[rev-vdW-DF2] ordered Sn0.5Ge0.5Se (space group Pm), +1.5% [010] uniaxial strain, lateral dimensions fixed (remark: doubtful): electron effective mass = 0.25 electron masses
[HISS] Ba2VO3 (space group C2/m): electron effective mass = 0.70 electron masses
[GLLB-SC] CaInAlSe4 (space group I-4), +2% biaxial strain in the (100) plane, other dimensions held: electron effective mass = 0.36 electron masses
[vdW-DF2] PbSnO3 (lead metastannate) (space group R-3), pressure: 10 GPa (remark: doubtful: it relaxed to a cell whose proportions differ from the given one's by over 8%): electron effective mass = 0.47 electron masses
[r²SCAN] LiTaRuSi (space group F-43m): electron effective mass = 0.35 electron masses
[LDA] HP3-silicon disulfide, pressure: 1.5 GPa: electron effective mass = 0.48 electron masses
[PBEsol] Mg3HgZn4S8 (space group P3m1): electron effective mass = 0.19 electron masses
[HSE06+D3] N2O (nitrous oxide) (space group Pnma), pressure: 4 GPa: electron effective mass = 1.57 electron masses